DFT results

DFT-PBEsol predicts that AgGa2LiS4 (#121) (+1.2% biaxial strain in the (001) plane) (remark: doubtful) has a harmonic mean of the directional hole effective masses of 0.592 mₑ.